Computed values

[r²SCAN] BaSrRh2O6 in P3m1, #156: average volume per atom = 14.0 Å3/atom